BiSc16In15O48 in R3, No. 146 | r2SCANh | net moment: 0.00 μB/atom
MnNi4Zn3 in I4/mmm, No. 139, (110) surface plane | DFT (r2SCAN) | surface energy: 1.89 J/m2